PBEsol + Boltzmann transport with a constant relaxation time gives Mg2Pb (No. 62) (r2SCAN structure, axes b < a < c) (remark: the same calculation in r2SCAN missed its lab check on Hall coefficients for a constant mean free path; a component's sign depends on the scattering that is assumed) an ordinary Hall coefficient for B ∥ a and ωcτ ≪ 1 at 295 K (RH < 0 for electrons) of -4.22 ×10⁻¹⁰ m³/C, an ordinary low-field Hall coefficient RH for B ∥ b at 295 K (negative for electrons) of -14.0 ×10⁻¹⁰ m³/C, an ordinary Hall resistivity per unit field ρH/B at 295 K for weak B along c (negative for electron-like conduction) of -6.09 ×10⁻¹⁰ m³/C and an orientationally averaged weak-field ordinary Hall coefficient at 295 K of -8.12 ×10⁻¹⁰ m³/C.

r2SCAN with spin–orbit coupling + Boltzmann transport with a constant mean free path gives HfSb2 (No. 129) (r2SCAN structure) (remark: the same calculation in r2SCAN missed its lab check; may not be converged; so anisotropic that a polycrystal's value can lie far from the mean) an ordinary Hall coefficient for B ∥ a and ωcτ ≪ 1 at 295 K (RH < 0 for electrons) of -3.08 ×10⁻¹⁰ m³/C, an ordinary Hall resistivity per unit field ρH/B at 295 K for weak B along c (negative for electron-like conduction) of 1.69 ×10⁻¹⁰ m³/C and an orientationally averaged weak-field ordinary Hall coefficient at 295 K of -1.49 ×10⁻¹⁰ m³/C.

r2SCAN with spin–orbit coupling + Boltzmann transport with a constant relaxation time gives Mo5SiB2 (I4/mcm) (r2SCAN structure) (remark: the same calculation in r2SCAN missed its lab check on Hall coefficients for a constant mean free path) an ordinary Hall coefficient for B ∥ a and ωcτ ≪ 1 at 295 K (RH < 0 for electrons) of -1.31 ×10⁻¹⁰ m³/C, an ordinary Hall resistivity per unit field ρH/B at 295 K for weak B along c (negative for electron-like conduction) of -3.12 ×10⁻¹⁰ m³/C and an orientationally averaged weak-field ordinary Hall coefficient at 295 K of -1.92 ×10⁻¹⁰ m³/C.

PBEsol + Boltzmann transport with a constant mean free path gives LaOsSi3 (No. 107) (r2SCAN structure) (remark: the same calculation in r2SCAN missed its lab check) an ordinary Hall coefficient for B ∥ a and ωcτ ≪ 1 at 295 K (RH < 0 for electrons) of 1.17 ×10⁻¹⁰ m³/C, an ordinary Hall resistivity per unit field ρH/B at 295 K for weak B along c (negative for electron-like conduction) of 1.51 ×10⁻¹⁰ m³/C and an orientationally averaged weak-field ordinary Hall coefficient at 295 K of 1.28 ×10⁻¹⁰ m³/C.

LAK + Boltzmann transport with a constant relaxation time predicts that Ti2AlC MAX phase (r2SCAN structure) (remark: the same calculation in r2SCAN missed its lab check on Hall coefficients for a constant mean free path; so anisotropic that a polycrystal's value can lie far from the mean) has an ordinary Hall coefficient for B ∥ a and ωcτ ≪ 1 at 295 K (RH < 0 for electrons) of -6.63 ×10⁻¹⁰ m³/C, an ordinary Hall resistivity per unit field ρH/B at 295 K for weak B along c (negative for electron-like conduction) of 1.14 ×10⁻¹⁰ m³/C and an orientationally averaged weak-field ordinary Hall coefficient at 295 K of -4.04 ×10⁻¹⁰ m³/C.

HSE06 + Boltzmann transport with a constant relaxation time gives Mo3NiB3 (No. 63) (r2SCAN structure, axes a < b < c) (remark: the same calculation in r2SCAN missed its lab check on Hall coefficients for a constant mean free path) an ordinary Hall coefficient for B ∥ a and ωcτ ≪ 1 at 295 K (RH < 0 for electrons) of -3.54 ×10⁻¹⁰ m³/C, an ordinary low-field Hall coefficient RH for B ∥ b at 295 K (negative for electrons) of -2.12 ×10⁻¹⁰ m³/C, an ordinary Hall resistivity per unit field ρH/B at 295 K for weak B along c (negative for electron-like conduction) of -4.53 ×10⁻¹⁰ m³/C and an orientationally averaged weak-field ordinary Hall coefficient at 295 K of -3.40 ×10⁻¹⁰ m³/C.

r2SCAN + Boltzmann transport with a constant relaxation time predicts that La2IrIn8 (No. 123) (r2SCAN structure) (remark: this method missed its lab check on Hall coefficients for a constant mean free path; so anisotropic that a polycrystal's value can lie far from the mean) has an ordinary Hall coefficient for B ∥ a and ωcτ ≪ 1 at 295 K (RH < 0 for electrons) of -2.53 ×10⁻¹⁰ m³/C, an ordinary Hall resistivity per unit field ρH/B at 295 K for weak B along c (negative for electron-like conduction) of -4.65 ×10⁻¹⁰ m³/C and an orientationally averaged weak-field ordinary Hall coefficient at 295 K of -3.24 ×10⁻¹⁰ m³/C.

r2SCAN + Boltzmann transport with a constant relaxation time gives L12 TaRh3 (r2SCAN structure) (remark: this method missed its lab check on Hall coefficients for a constant mean free path) a 295 K ordinary Hall coeff. (low field, − for electrons, + for holes) of 2.87 ×10⁻¹⁰ m³/C.

LAK + Boltzmann transport with a constant mean free path predicts that Pd8In2Se (No. 123) (r2SCAN structure) (remark: the same calculation in r2SCAN missed its lab check) has an ordinary Hall coefficient for B ∥ a and ωcτ ≪ 1 at 295 K (RH < 0 for electrons) of 4.08 ×10⁻¹⁰ m³/C, an ordinary Hall resistivity per unit field ρH/B at 295 K for weak B along c (negative for electron-like conduction) of 0.588 ×10⁻¹⁰ m³/C and an orientationally averaged weak-field ordinary Hall coefficient at 295 K of 2.91 ×10⁻¹⁰ m³/C.

r2SCAN + Boltzmann transport with a constant mean free path gives Zr5AlSn3 (P63/mcm) (r2SCAN structure) (remark: this method missed its lab check; the bands' parts of the mean Hall coefficient nearly cancel, so unequal scattering could change even its sign; so anisotropic that a polycrystal's value can lie far from the mean) an ordinary Hall coefficient for B ∥ a and ωcτ ≪ 1 at 295 K (RH < 0 for electrons) of -1.42 ×10⁻¹⁰ m³/C, an ordinary Hall resistivity per unit field ρH/B at 295 K for weak B along c (negative for electron-like conduction) of 5.25 ×10⁻¹⁰ m³/C and an orientationally averaged weak-field ordinary Hall coefficient at 295 K of 0.804 ×10⁻¹⁰ m³/C.

r2SCAN with spin–orbit coupling + Boltzmann transport with a constant relaxation time gives β-WB (r2SCAN structure, axes c < a < b) (remark: the same calculation in r2SCAN missed its lab check on Hall coefficients for a constant mean free path) an ordinary Hall coefficient for B ∥ a and ωcτ ≪ 1 at 295 K (RH < 0 for electrons) of -0.791 ×10⁻¹⁰ m³/C, an ordinary low-field Hall coefficient RH for B ∥ b at 295 K (negative for electrons) of -0.901 ×10⁻¹⁰ m³/C, an ordinary Hall resistivity per unit field ρH/B at 295 K for weak B along c (negative for electron-like conduction) of -2.13 ×10⁻¹⁰ m³/C and an orientationally averaged weak-field ordinary Hall coefficient at 295 K of -1.27 ×10⁻¹⁰ m³/C.

HSE06 + Boltzmann transport with a constant mean free path predicts that NaAlSi (No. 129) (r2SCAN structure) (remark: the same calculation in r2SCAN missed its lab check; a component's sign depends on the scattering that is assumed; so anisotropic that a polycrystal's value can lie far from the mean) has an ordinary Hall coefficient for B ∥ a and ωcτ ≪ 1 at 295 K (RH < 0 for electrons) of 302 ×10⁻¹⁰ m³/C, an ordinary Hall resistivity per unit field ρH/B at 295 K for weak B along c (negative for electron-like conduction) of -7.27 ×10⁻¹⁰ m³/C and an orientationally averaged weak-field ordinary Hall coefficient at 295 K of 199 ×10⁻¹⁰ m³/C.

HSE06 + Boltzmann transport with a constant relaxation time gives thiospinel NiCo2S4 (r2SCAN structure) (remark: the same calculation in r2SCAN missed its lab check on Hall coefficients for a constant mean free path) a 295 K ordinary Hall coeff. (low field, − for electrons, + for holes) of 0.860 ×10⁻¹⁰ m³/C.

PBEsol + Boltzmann transport with a constant mean free path predicts that Li2Ni12P7 (No. 174) (r2SCAN structure) (remark: the same calculation in r2SCAN missed its lab check; a component's sign depends on the scattering that is assumed; so anisotropic that a polycrystal's value can lie far from the mean) has an ordinary Hall coefficient for B ∥ a and ωcτ ≪ 1 at 295 K (RH < 0 for electrons) of 2.31 ×10⁻¹⁰ m³/C, an ordinary Hall resistivity per unit field ρH/B at 295 K for weak B along c (negative for electron-like conduction) of 0.069 ×10⁻¹⁰ m³/C and an orientationally averaged weak-field ordinary Hall coefficient at 295 K of 1.57 ×10⁻¹⁰ m³/C.

PBEsol + Boltzmann transport with a constant relaxation time gives AlB2-type HfB2 (P6/mmm) (r2SCAN structure) (remark: the same calculation in r2SCAN missed its lab check on Hall coefficients for a constant mean free path) an ordinary Hall coefficient for B ∥ a and ωcτ ≪ 1 at 295 K (RH < 0 for electrons) of -21.1 ×10⁻¹⁰ m³/C, an ordinary Hall resistivity per unit field ρH/B at 295 K for weak B along c (negative for electron-like conduction) of -12.5 ×10⁻¹⁰ m³/C and an orientationally averaged weak-field ordinary Hall coefficient at 295 K of -18.2 ×10⁻¹⁰ m³/C.

LAK + Boltzmann transport with a constant relaxation time gives 1T-TiTe2 (No. 164) (r2SCAN structure) (remark: the same calculation in r2SCAN missed its lab check on Hall coefficients for a constant mean free path; without dispersion, so weakly bound layers or chains may lie too far apart; the lattice has imaginary phonons at 295 K in one or more functionals; the mean Hall coefficient's sign depends on the scattering that is assumed; so anisotropic that a polycrystal's value can lie far from the mean) an ordinary Hall coefficient for B ∥ a and ωcτ ≪ 1 at 295 K (RH < 0 for electrons) of -22.4 ×10⁻¹⁰ m³/C, an ordinary Hall resistivity per unit field ρH/B at 295 K for weak B along c (negative for electron-like conduction) of 22.2 ×10⁻¹⁰ m³/C and an orientationally averaged weak-field ordinary Hall coefficient at 295 K of -7.51 ×10⁻¹⁰ m³/C.

r2SCAN with spin–orbit coupling + Boltzmann transport with a constant relaxation time gives YPtAl (No. 62) (r2SCAN structure, axes b < a < c) (remark: the same calculation in r2SCAN missed its lab check on Hall coefficients for a constant mean free path; the mean Hall coefficient's sign depends on the scattering that is assumed) an ordinary Hall coefficient for B ∥ a and ωcτ ≪ 1 at 295 K (RH < 0 for electrons) of 4.38 ×10⁻¹⁰ m³/C, an ordinary low-field Hall coefficient RH for B ∥ b at 295 K (negative for electrons) of -0.515 ×10⁻¹⁰ m³/C, an ordinary Hall resistivity per unit field ρH/B at 295 K for weak B along c (negative for electron-like conduction) of 4.55 ×10⁻¹⁰ m³/C and an orientationally averaged weak-field ordinary Hall coefficient at 295 K of 2.80 ×10⁻¹⁰ m³/C.

LAK + Boltzmann transport with a constant mean free path predicts that ScNi2Si2 (No. 139) (r2SCAN structure) (remark: the same calculation in r2SCAN missed its lab check) has an ordinary Hall coefficient for B ∥ a and ωcτ ≪ 1 at 295 K (RH < 0 for electrons) of 0.994 ×10⁻¹⁰ m³/C, an ordinary Hall resistivity per unit field ρH/B at 295 K for weak B along c (negative for electron-like conduction) of -0.208 ×10⁻¹⁰ m³/C and an orientationally averaged weak-field ordinary Hall coefficient at 295 K of 0.593 ×10⁻¹⁰ m³/C.

r2SCAN + Boltzmann transport with electron-phonon scattering predicts that B19 WIr (Pmma) (axes b < a < c) (remark: this method missed its lab check on Hall coefficients for a constant mean free path) has an ordinary Hall coefficient for B ∥ a and ωcτ ≪ 1 at 295 K (RH < 0 for electrons) of 3.01 ×10⁻¹⁰ m³/C, an ordinary low-field Hall coefficient RH for B ∥ b at 295 K (negative for electrons) of 3.63 ×10⁻¹⁰ m³/C, an ordinary Hall resistivity per unit field ρH/B at 295 K for weak B along c (negative for electron-like conduction) of 2.21 ×10⁻¹⁰ m³/C, an orientationally averaged weak-field ordinary Hall coefficient at 295 K of 2.95 ×10⁻¹⁰ m³/C and a 295 K Hall mobility calculated from directional means (phonon scattering only) of 25 cm²/(V s).

HSE06 + Boltzmann transport with a constant relaxation time gives SrPd2Bi2 (P4/nmm) (r2SCAN structure) (remark: the same calculation in r2SCAN missed its lab check on Hall coefficients for a constant mean free path; without dispersion, so weakly bound layers or chains may lie too far apart; a component's sign depends on the scattering that is assumed; so anisotropic that a polycrystal's value can lie far from the mean) an ordinary Hall coefficient for B ∥ a and ωcτ ≪ 1 at 295 K (RH < 0 for electrons) of 3.35 ×10⁻¹⁰ m³/C, an ordinary Hall resistivity per unit field ρH/B at 295 K for weak B along c (negative for electron-like conduction) of -0.590 ×10⁻¹⁰ m³/C and an orientationally averaged weak-field ordinary Hall coefficient at 295 K of 2.04 ×10⁻¹⁰ m³/C.

HSE06 + Boltzmann transport with a constant mean free path gives D022 Al3Nb (r2SCAN structure) (remark: the same calculation in r2SCAN missed its lab check; the mean Hall coefficient's sign depends on the scattering that is assumed) an ordinary Hall coefficient for B ∥ a and ωcτ ≪ 1 at 295 K (RH < 0 for electrons) of -22.3 ×10⁻¹⁰ m³/C, an ordinary Hall resistivity per unit field ρH/B at 295 K for weak B along c (negative for electron-like conduction) of 97.9 ×10⁻¹⁰ m³/C and an orientationally averaged weak-field ordinary Hall coefficient at 295 K of 17.8 ×10⁻¹⁰ m³/C.

PBEsol + Boltzmann transport with electron-phonon scattering gives CsCl-type ZrOs (remark: the same calculation in r2SCAN missed its lab check on Hall coefficients for a constant mean free path) a 295 K ordinary Hall coeff. (low field, − for electrons, + for holes) of 9.87 ×10⁻¹⁰ m³/C and a Hall mobility limited by electron-phonon scattering at T = 295 K of 250 cm²/(V s).

r2SCAN + Boltzmann transport with a constant relaxation time gives In3S4 (No. 227) (r2SCAN structure) (remark: this method missed its lab check on Hall coefficients for a constant mean free path) a 295 K ordinary Hall coeff. (low field, − for electrons, + for holes) of -8.34 ×10⁻¹⁰ m³/C.

LAK + Boltzmann transport with a constant mean free path gives Pd5Cu5B2 (No. 216) (r2SCAN structure) (remark: the same calculation in r2SCAN missed its lab check; may not be converged) a 295 K ordinary Hall coeff. (low field, − for electrons, + for holes) of -3.41 ×10⁻¹⁰ m³/C.